HSE06 on r2SCAN geometries run on amorphous In-Ga-Zn oxide (In:Ga:Zn = 1:3:2), Ga atom (bonded to 4 O; 3.39 Å from the defect) at interstitial H (charge -1; as H on metal; nearest metals Zn at 1.7 Å, Zn at 1.7 Å, Zn at 2.4 Å, Zn at 3.1 Å and In at 3.1 Å) (remark: such values missed their lab check; a learned potential made the glass; usually not the lowest form at this charge; the sign means little, as η is near 1) finished: ⁷¹Ga NMR quadrupolar coupling parameter C_Q = 11.2 MHz
r²SCAN run on amorphous In-Ga oxide (In:Ga = 3:1), O atom (bonded to 2 In and 1 Ga; 2.84 Å from the defect) at an O vacancy (charge 0; the missing O was bonded to 2 In and 1 Ga; nearest metals Ga at 1.6 Å, In at 2.0 Å, In at 2.2 Å, Ga at 3.0 Å and In at 3.5 Å) (remark: such values missed their lab check; a learned potential made the glass) finished: ¹⁷O quadrupolar coupling constant C_Q = 5.22 MHz, asymmetry parameter of the nuclear quadrupole interaction = 0.41